DFT results

monoclinic HfO2 (space group P21/c), Ca on Hf's site next to interstitial H, charge -1 by DFT (r2SCAN) -> Bader charge of Hf (one atom 3.1 Å from the defect's centre) 2.66 e, Bader charge of O (one atom 3.1 Å from the defect's centre) -1.35 e, Bader charge of O (mean over 2 atoms 3.2 Å from the defect's centre, the lower in value of 2 sorts there) -1.35 e, Bader charge of O (one atom 3.2 Å from the defect's centre, the higher in value of 2 sorts there) -1.30 e, Bader charge of Hf (one atom 3.3 Å from the defect's centre) 2.63 e, Bader charge of O (one atom 3.5 Å from the defect's centre) -1.36 e
HfSiO4 (space group I41/amd), P on Si's site next to a vacancy of O, charge -3 by DFT (r2SCAN) -> Bader charge of Hf (one atom 3.9 Å from the defect's centre) 2.67 e, Bader charge of Hf (one atom 4.0 Å from the defect's centre) 2.66 e, Bader charge of O (one atom 4.8 Å from the defect's centre) -1.50 e